Within DFT (PBEsol), In6PAs4Sb in Pmm2 is found to have an enthalpy of formation of -0.16 eV per atom.
TiTeHI in R3m was studied in RPA@r²SCAN, where its enthalpy of formation equals -0.67 eV per atom.
Within r²SCAN+rVV10, MgCdSi2P4 in I-4 is found to have an enthalpy of formation of -0.40 eV per atom.
Within DFT (r2SCAN), KIn2ClBr2 in I4/mmm is found to have an enthalpy of formation of -1.27 eV per atom.
Si2ClF5 in I4mm was studied in DFT (PBEsol), where its enthalpy of formation equals -2.37 eV per atom.
Within WC, MgCdZn2SeS3 in Cm (remark: doubtful: it includes the strain energy of another functional's geometry) is found to have an enthalpy of formation of -0.87 eV per atom.
W2RuPt in Cmmm was studied in rSCAN, where its enthalpy of formation equals -0.10 eV per atom.
Within DFT (r2SCAN), D1a MoNi4 is found to have an enthalpy of formation of -0.04 eV per atom.
BeZnTe2 in I-42d was studied in hybrid DFT (HSE06) (remark: doubtful: it includes the strain energy of another functional's geometry), where its enthalpy of formation equals -0.54 eV per atom.
Within DFT (PBEsol), Ta2WRu2 in I4mm is found to have an enthalpy of formation of -0.07 eV per atom.
Ba2AuSi in R3m was studied in DFT (r2SCAN), where its enthalpy of formation equals -0.59 eV per atom.
Within PET-OMAD-S (machine-learned potential), La2S2Te in Immm is found to have an enthalpy of formation of -1.84 eV per atom.
CsCdSb in P4/nmm was studied in PET-MAD-S 1.6 (machine-learned potential), where its enthalpy of formation equals -0.54 eV per atom.
ZnAlAsS in R3m was studied in PBEsol+D3(BJ), where its enthalpy of formation equals -0.61 eV per atom.
Within RPA@r²SCAN, Pt4Pb in I4/m is found to have an enthalpy of formation of -0.01 eV per atom.
SnO2 in P3221 was studied in DFT (LDA) (remark: doubtful: it includes the strain energy of another functional's geometry), where its enthalpy of formation equals -1.61 eV per atom. When SnO2 (tetragonal, P42/mnm) is measured, the formation enthalpy is -580.7 kJ/mol (298 K).
Ba3ZnO4 in R-3c was studied in r²SCAN+D4, where its enthalpy of formation equals -2.54 eV per atom.
Ba2CuSi in R3m was studied in hybrid DFT (HSE06) (remark: doubtful: it includes the strain energy of another functional's geometry), where its enthalpy of formation equals -0.31 eV per atom.
Within PET-OMat-S (machine-learned potential), Ta2MoN3 in P-62c is found to have an enthalpy of formation of -0.86 eV per atom.
Mg6SO3Se2 in P1 was studied in DFT (PBEsol), where its enthalpy of formation equals -1.84 eV per atom.
SnTiO3 in P21/m was studied in rVV10, where its enthalpy of formation equals -2.51 eV per atom.
MoV in Pm-3m was studied in DFT (LDA), where its enthalpy of formation equals -0.13 eV per atom.
Within PBEsol+D3(BJ), CaGa3 in Pm-3m is found to have an enthalpy of formation of -0.40 eV per atom.
Sn2MoS2Se4 in P-3m1 was studied in DFT (LDA) (remark: doubtful: it includes the strain energy of another functional's geometry), where its enthalpy of formation equals -0.33 eV per atom.